ordered InP0.5As0.5 (space group P3m1), on the lattice of In2PSb by DFT-PBEsol → ⟨dNN⟩ 2.667 Å, avg. NN distance at the As site (4 neighbors) 2.712 Å
WSiC2 (space group P3m1), at 16 GPa by DFT-PBEsol → unit-cell parameter a 3.027 Å, c-axis lattice parameter 21.75 Å, crystal density 9.082 g/cm³, ⟨dNN⟩ 1.902 Å, shortest center-to-vertex distance in the Si coordination polyhedron 1.844 Å, d_max from Si to its first coordination shell 1.868 Å
ordered CdS0.75Se0.25 (space group P3m1), -1.5% biaxial strain in the (0001) plane by PET-OMat-S (machine-learned potential) → cell volume per atom 27 Å³/atom
AgNiRhF6 (space group P42nm) by DFT-r2SCAN → maximum local spin moment 1.760 μ_B